Calculated properties

## splitting of chemisorbed MoF3 into adsorbed MoF2 and a fluorine adatom on Si-terminated Mo3Si(110)
rev-vdW-DF2 results
remark: this method puts whole depositions too far uphill
reaction energy (each species adsorbed separately): -0.08 eV

## Cl-covered Rh(111) (4.0 Cl atoms per nm² on the terrace), etch step *RhCl + *Cl → RhCl2(g) (the Rh is an adatom, and takes Cl from the terrace), 0.99 nm^2 surface supercell
rev-vdW-DF2//r²SCAN+rVV10 results
remark: not checked against measurements; its electronic state is in doubt; r2SCAN+rVV10's magnetism here may be an artefact; the open-shell product is less sure
reaction energy (to the separated products): 3.85 eV
desorption energy of the gaseous product: 4.11 eV
desorption energy of the gaseous product (from its lowest adsorbed form found): 4.31 eV

## dissociation of Al(N(CH3)2)3I* into Al(N(CH3)2)2I* and N(CH3)2* on Al-terminated Al3Ta(110)
optB88-vdW//rev-vdW-DF2 results
remark: this method puts whole depositions too far uphill
reaction energy (each species adsorbed separately): -1.06 eV

## NH2(ads) → NH(ads) + H(ads) on Mo(110) with a preadsorbed NH density of 7.1 nm⁻², cell cross-section 1.12 nm^2
optB88-vdW//rev-vdW-DF2 results
remark: not checked against measurements; the layer rearranges into a higher form than its reference, and a lower one may exist; the layer has a lower arrangement that the search missed; the search may have missed a lower arrangement of the layer
reaction energy (each species adsorbed separately): -0.50 eV

## GeSe2 in non-crystalline form, reaction Se-Se + HF → Se-F + H-Se of one molecule with one Se-Se bond, lowest identified by screening such bonds
r²SCAN+rVV10 results
remark: this method missed its lab check on reaction energies; a learned potential made the glass
reaction energy (from the free gas and the empty glass, negative if favourable): 0.74 eV

## reaction Sc(CH3)Cp2* + H* → ScCp2* + CH4* on Al/Sc-terminated Al3Sc(111)
rev-vdW-DF2 results
remark: this method puts whole depositions too far uphill
reaction energy (each species adsorbed separately): -0.24 eV

## amorphous Si3N4 with 4.3 NH2 and 4.3 NH per nm², reaction Ru(dmbd)(CO)3 → Ru(dmbd)(CO)2* + CO (Ru(dmbd)(CO)3 = tricarbonyl(2,3-dimethylbutadiene)ruthenium) at a full inhibitor layer of acetic acid (bound by AcOH + NH2* → C2H3O2* + NH3; 4.3 per nm²), less one molecule per cell,, 1.16 nm² cell
rev-vdW-DF2//r²SCAN+rVV10 results
remark: not checked against measurements; its edge-sharing tetrahedra may be unusually reactive; one patch of a glass that a learned potential made; the slab has a lower form
reaction energy (from the separated reactants to the adsorbed products): 0.67 eV

## bare Cu(111) surface, reaction [C4H9O3P]H* + Hf(NEtMe)4 → [C4H9O3P]Hf(NEtMe)3* + HNEtMe (Hf(NEtMe)4 = tetrakis(ethylmethylamido)hafnium) at a full inhibitor layer of butylphosphonic acid (bound by BuPO3H2 → PC4H10O3* + ½ H2; 5.4 per nm²), less one molecule per cell,, simulation cell cross-section 1.48 nm²
rev-vdW-DF2//r²SCAN+rVV10 results
remark: not checked against measurements; a chelated product may be lower; a product has no bond to the surface, and might desorb; the reference layer relaxed to a lower form
reaction energy (from the separated reactants to the adsorbed products): -0.01 eV

## the reaction NH3* → NH2* + H* on Ru(0001) precovered with 1.9 chd per nm², 1.59 nm² cell, chd: 1,3-cyclohexadiene
optB88-vdW//rev-vdW-DF2 results
remark: not checked against measurements
reaction energy (each species adsorbed separately): -0.24 eV

## bare monoclinic HfO2(-111), ligand transfer O* + SF4 → O-SF3* + F*, which hands F to a top Hf atom (originally bonded to 6 O), 1.31 nm² cell
r²SCAN+rVV10 results
remark: not checked against measurements
reaction energy (from the separated reactants to the product): -1.92 eV
reaction energy (from the separated reactants to the product, at the best site found): -2.00 eV

## reaction Ti(CH3CH(CH3)O)2(NH3)* → Ti(CH3CH(CH3)O)2* + NH3* on N/Ti-terminated TiN(100)
optB88-vdW//rev-vdW-DF2 results
remark: this method puts whole depositions too far uphill
reaction energy (each species adsorbed separately): -0.01 eV

## clean anatase TiO2(001), etch step HF(g) → F (on 1 Ti) + H (on 1 O) (HF splitting its H-F bond, starting over Ti and O), 1.28 nm^2 surface supercell
ωB97M-V//r²SCAN+rVV10 results
remark: not checked against measurements
reaction energy (from the separated reactants to the product): -2.59 eV

## clean MgO(100) surface, etch step Br2(g) → Br (on 1 Mg) + Br (on 1 O) (Br2 breaking its Br-Br bond), supercell cross-section 1.41 nm²
HSE06-D3(BJ)//r²SCAN+rVV10 results
remark: not checked against measurements; the product is barely a minimum
reaction energy (from the separated reactants to the product): -0.02 eV

## amorphous InGaZnO4 surface with an OH density of 6.9 nm⁻², reaction O-ZrCl3* + H2O → O-ZrCl2(OH)* + HCl (co-reactant's ligand exchange; following O-H* + ZrCl4 → O-ZrCl3* + HCl; the grafted Zr is bonded to one O and one OH of the surface), periodic surface cell, 1.16 nm²
ωB97M-V//r²SCAN+rVV10 results
remark: not checked against measurements; one patch of a glass that a learned potential made; other bonds change too; the reference surface relaxed to a lower form
reaction energy (from the separated reactants to the separated products): 0.41 eV
reaction energy (from the separated reactants to the adsorbed products, before desorption): 0.09 eV
desorption energy of the gaseous product: 0.31 eV

## reaction Ru(EtCp)* → Ru* + (EtCp)* on Al-terminated RuAl(100)
r²SCAN+rVV10//rev-vdW-DF2 results
remark: this method puts whole depositions too far uphill
reaction energy (each species adsorbed separately): 1.82 eV

## transfer of one bromine atom from adsorbed MoO2Br to the Mo/N-terminated β-Mo2N(001) surface to leave adsorbed MoO2
optB88-vdW//rev-vdW-DF2 results
remark: this method puts whole depositions too far uphill
reaction energy (each species adsorbed separately): -0.55 eV

## P-doped silica glass (PSG, atomic P/Si = 1/8, Si32P4O74 supercell), reaction Si-O + H2O → Si-OH + H-O of one molecule with one Si-O bond, attack at the Si of one SiO4 unit, 1.6 Å bond taken as typical, leaving O shared by 2 Si with a bridging angle of 161°
rev-vdW-DF2 on r²SCAN+rVV10 geometries results
remark: the same calculation in r2SCAN+rVV10 missed its lab check on reaction energies; the glass is a bond-switching model
reaction energy (from the free gas and the empty glass, negative if favourable): 0.49 eV

## SiH3N(C(CH3)(NCH(CH3)2))(CH(CH3)2)* → iPr-amd* + SiH3* on the Co/Si-terminated CoSi(100) surface, iPr-amd: N,N'-diisopropylacetamidinate
RPBE//rev-vdW-DF2 results
remark: not checked against measurements
reaction energy (each species adsorbed separately): -0.77 eV

## decomposition of surface-bound CH2 to surface-bound CH and H on Ir(111) with 5.8 coadsorbed I atoms per nm², cell cross-section 1.03 nm^2
optB88-vdW//rev-vdW-DF2 results
remark: not checked against measurements; an adsorbed state may be short-lived
reaction energy (each species adsorbed separately): -0.58 eV

## reaction Pt(CH3)3(Cp)* + H* → Pt(CH3)3* + CpH* on Si-terminated PtSi(011) (axes b < a < c)
RPBE//rev-vdW-DF2 results
remark: this method puts whole depositions too far uphill
reaction energy (each species adsorbed separately): -1.82 eV

## the reaction CHNH2* → CNH2* + H* on Al-terminated γ-TiAl(110)
rev-vdW-DF2 results
remark: not checked against measurements
reaction energy (each species adsorbed separately): -0.65 eV

## step in which adsorbed RhCl(PF3)2 and adsorbed AlI2 react to give adsorbed Rh(PF3)2 and adsorbed AlClI2 on Al/Rh-terminated RhAl(110)
optB88-vdW//rev-vdW-DF2 results
remark: this method puts whole depositions too far uphill; a pose with a barely broken bond is lower
reaction energy (each species adsorbed separately): -0.93 eV

## H-terminated Ge(100)-(2×1), one H per dimer atom, etch step (*Ge)2(*GeH)GeH + N2O(g) → (*Ge)(*GeH)GeH-O-*Ge + N2(g) (N2O inserting O into the Ge-Ge back bond), 1.28 nm^2 surface supercell
HSE06-D3(BJ)//r²SCAN+rVV10 results
remark: not checked against measurements; other bonds change too
reaction energy (from the separated reactants to the separated products): -2.46 eV
reaction energy (from the separated reactants to the adsorbed products, before desorption): -2.60 eV
desorption energy of the gaseous product: 0.15 eV

## reaction ZrCl2* → ZrCl* + Cl* on Si-terminated ZrSi2(021) (axes c < a < b)
optB88-vdW//rev-vdW-DF2 results
remark: this method puts whole depositions too far uphill
reaction energy (each species adsorbed separately): 0.09 eV